WV$_2$Si$_6$ (space group C222) | WC | heat of formation: -0.49 eV/atom
V6PtSi (space group Pm-3) | TPSS (remark: doubtful: it includes the strain energy of another functional's geometry) | heat of formation: -0.45 eV/atom
PtZnAg2 (space group P4mm) | PBEsol+SOC (remark: doubtful: it includes the strain energy of another functional's geometry) | heat of formation: -0.16 eV/atom
TaZrMg$_2$N$_4$ (space group P2/m) | HSE06 (remark: doubtful: it includes the strain energy of another functional's geometry) | heat of formation: -1.29 eV/atom
ordered CsNa$_{0.5}$Li$_{0.5}$Te$_{0.75}$Se$_{0.25}$ (space group Fmm2) | optB88-vdW (remark: doubtful: it includes the strain energy of another functional's geometry) | heat of formation: -1.16 eV/atom
VGe$_2$ (space group I4/mmm) | MACE-MPA-0 (machine-learned potential) | heat of formation: -0.13 eV/atom
Sc$_4$As$_3$Se (space group Pm$\bar{3}$m) | r²SCAN | heat of formation: -1.72 eV/atom
PtBa$_2$O$_4$ (space group Cmmm) | WC (remark: doubtful: it includes the strain energy of another functional's geometry) | heat of formation: -1.74 eV/atom
Cu$_2$MgBa (space group R$\bar{3}$m) | MACE-MPA-0 (machine-learned potential) | heat of formation: -0.07 eV/atom
In$_3$PdLa (space group I4mm) | r²SCAN | heat of formation: -0.68 eV/atom
ordered MgSbS$_2$Br$_{0.5}$Cl$_{0.5}$ (space group Cm) | vdW-DF3-opt1 | heat of formation: -1.13 eV/atom
SrPdPt2O6 (space group Cmmm) | AM05 (remark: doubtful: it includes the strain energy of another functional's geometry) | heat of formation: -0.99 eV/atom
VSiW (space group I4mm) | HSE06 | heat of formation: -0.25 eV/atom
Rh$_4$Ru$_2$Sc$_3$Zr$_3$ (space group I4/mmm) | r²SCAN | heat of formation: -0.91 eV/atom
YNaSeTe (space group R3m) | PET-MAD-S 1.6+D3(BJ) (machine-learned potential) | heat of formation: -1.82 eV/atom
AlPdCa (space group P4/nmm) | LDA | heat of formation: -0.73 eV/atom
ordered LiMg$_{0.5}$Zn$_{0.5}$As (space group P$\bar{4}$m2) | LDA | heat of formation: -0.63 eV/atom
Cr$_4$MoSc (space group F$\bar{4}$3m) | vdW-DF2 (remark: doubtful: it includes the strain energy of another functional's geometry) | heat of formation: 0.11 eV/atom
Mg2Al2Se5 (space group P-3m1) | SevenNet-l3i5+D3(BJ) (machine-learned potential) | heat of formation: -1.02 eV/atom
Ta2CSn (space group R-3m) | HSE06 | heat of formation: -0.41 eV/atom
AlZnBTe$_4$ (space group I$\bar{4}$) | OFR2 | heat of formation: -0.21 eV/atom
Mg$_5$AsP$_7$ (space group Cm) | PET-OMat-S (machine-learned potential) | heat of formation: -0.38 eV/atom
Mn$_3$Nb$_2$Ti (space group P4/mmm) | PET-OMat-S (machine-learned potential) | heat of formation: -0.21 eV/atom
BiLi$_6$Sb (space group Pmmn), 2 + 2 superlattice | PBEsol | heat of formation: -0.61 eV/atom
PtMo$_2$W (space group Ama2) | OFR2 (remark: doubtful: it includes the strain energy of another functional's geometry) | heat of formation: -0.07 eV/atom
Ba$_2$AsI (space group R3m) | MACE-MPA-0 (machine-learned potential) | heat of formation: -1.51 eV/atom
CdMn$_2$Si (space group P4/mmm) | AM05 (remark: doubtful: it includes the strain energy of another functional's geometry) | heat of formation: -0.04 eV/atom
CuYTe2 (space group R3m) | PBEsol | heat of formation: -0.59 eV/atom
In$_2$NiY (space group Cmcm) | SOGGA11 | heat of formation: -0.54 eV/atom
Nb$_3$HfS$_8$ (space group C2/m) | rVV10 | heat of formation: -1.26 eV/atom
HfCuAs$_2$ (space group R$\bar{3}$m) | SevenNet-l3i5 (machine-learned potential) (remark: doubtful: it relaxed to a cell whose proportions differ from the given one's by over 8%) | heat of formation: -0.38 eV/atom
InGa3Ge4O14 (space group R-3m) | r2SCAN+D3(BJ) | heat of formation: -1.79 eV/atom